Simulation summary

O vacancy near the interface of SiO2 on Si3N4 (model 2), 3.2 Å into the amorphous SiO2 from interface 1, at a site bonded to 2 Si / hybrid DFT (HSE06) (remark: one site in one model; this method missed its lab check) / isotropic Si-29 hyperfine coupling of the atom with the most spin (charge state +1) -494.7 MHz